First-principles data

According to DFT-r2SCAN, Sr2Au5Ga2 (P4/mmm, no. 123) has a N_4d(EF) of Sr in states/(eV·Sr atom) of 0.34, a N_5d(EF) of Au in states/(eV·Au atom) of 0.061, a N_4s(EF) of Ga in states/(eV·Ga atom) of 0.066 and a N_4p(EF) of Ga in states/(eV·Ga atom) of 0.43.

According to DFT-r2SCAN, La8PdGe5 (I-4, no. 82) has a N_5d(EF) of La in states/(eV·La atom) of 0.45, a N_4f(EF) of La in states/(eV·La atom) of 0.033, a N_4d(EF) of Pd in states/(eV·Pd atom) of 0.038, a N_4s(EF) of Ge in states/(eV·Ge atom) of 0.006 and a N_4p(EF) of Ge in states/(eV·Ge atom) of 0.083.

According to DFT-r2SCAN, Pd8CuBi2 (C2/m) has a N_4d(EF) of Pd in states/(eV·Pd atom) of 0.37, a N_3d(EF) of Cu in states/(eV·Cu atom) of 0.12, a N_6s(EF) of Bi in states/(eV·Bi atom) of 0.12 and a N_6p(EF) of Bi in states/(eV·Bi atom) of 0.43.

According to DFT-r2SCAN, PdAu2Zn8 (Imm2, no. 44) has a N_4d(EF) of Pd in states/(eV·Pd atom) of 0.12, a N_5d(EF) of Au in states/(eV·Au atom) of 0.055 and a N_3d(EF) of Zn in states/(eV·Zn atom) of 0.005.

According to r²SCAN+rVV10, CuCrTe4 (C2/m) has a N_3d(EF) of Cu in states/(eV·Cu atom) of 0.075, a N_3d(EF) of Cr in states/(eV·Cr atom) of 0.14, a N_5s(EF) of Te in states/(eV·Te atom) of 0.012 and a N_5p(EF) of Te in states/(eV·Te atom) of 0.26.

According to DFT-r2SCAN, ordered VW0.5Mo1.5 (Cmmm, no. 65) has a N_3d(EF) of V in states/(eV·V atom) of 0.51, a N_5d(EF) of W in states/(eV·W atom) of 0.26 and a N_4d(EF) of Mo in states/(eV·Mo atom) of 0.33.

According to DFT-r2SCAN, Th2Rh5Ge2 (P4/mmm, no. 123) has a N_6d(EF) of Th in states/(eV·Th atom) of 0.22, a N_5f(EF) of Th in states/(eV·Th atom) of 0.085, a N_4d(EF) of Rh in states/(eV·Rh atom) of 0.28, a N_4s(EF) of Ge in states/(eV·Ge atom) of 0.022 and a N_4p(EF) of Ge in states/(eV·Ge atom) of 0.16.

At the DFT-r2SCAN level, TiNbMoRh (P4mm, no. 99) shows a N_3d(EF) of Ti in states/(eV·Ti atom) of 0.34, a N_4d(EF) of Nb in states/(eV·Nb atom) of 0.35, a N_4d(EF) of Mo in states/(eV·Mo atom) of 0.28 and a N_4d(EF) of Rh in states/(eV·Rh atom) of 0.40.

At the r²SCAN+U level, Sr3Fe2RhO9 (P4/mmm, no. 123) shows a N_4d(EF) of Sr in states/(eV·Sr atom) of 0.015, a N_3d(EF) of Fe in states/(eV·Fe atom) of 0.12, a N_4d(EF) of Rh in states/(eV·Rh atom) of 0.88 and a N_2p(EF) of O in states/(eV·O atom) of 0.17.

At the DFT-r2SCAN level, Ti4MnIr (P4/mmm, no. 123) shows a N_3d(EF) of Ti in states/(eV·Ti atom) of 0.87, a N_3d(EF) of Mn in states/(eV·Mn atom) of 1.12 and a N_5d(EF) of Ir in states/(eV·Ir atom) of 0.28.

According to DFT-r2SCAN, SrNiSi (P213, no. 198) has a N_4d(EF) of Sr in states/(eV·Sr atom) of 0.16, a N_3d(EF) of Ni in states/(eV·Ni atom) of 0.16 and a N_3p(EF) of Si in states/(eV·Si atom) of 0.21.

According to DFT-r2SCAN, Sc4CuGa3 (Pmm2) has a N_3d(EF) of Sc in states/(eV·Sc atom) of 0.93, a N_3d(EF) of Cu in states/(eV·Cu atom) of 0.11, a N_4s(EF) of Ga in states/(eV·Ga atom) of 0.012 and a N_4p(EF) of Ga in states/(eV·Ga atom) of 0.27.